Calculated properties

According to DFT-PBE, ordered Sn0.5Ge0.5O2 (space group Cmmm, no. 65) has a lattice constant a of 6.527 Å, a lattice parameter b of 6.645 Å, a c-axis lattice parameter of 3.087 Å, a mass density of 6.334 g/cm3, an average nearest-neighbor distance of 1.952 Å and a minimum first-shell coordination distance d_min of O of 1.909 Å. At the DFT-PBEsol level, Ag2CuSn (space group P21/m) (+0.5% uniaxial strain along [001]) shows a lattice constant a of 4.872 Å, a lattice parameter b of 4.564 Å, a c-axis lattice parameter of 6.041 Å, a mass density of 9.839 g/cm3, an average nearest-neighbor distance of 2.739 Å and a minimum first-shell coordination distance d_min of Cu of 2.696 Å.